Simulation summary

N adatom on clean InP(110), surface concentration 0.68E14 cm-2 by r²SCAN+rVV10 (remark: a bond of the surface opens) → shortest adsorbate–surface N–In distance 2.11 Å, shortest adsorbate–surface N–P distance 1.65 Å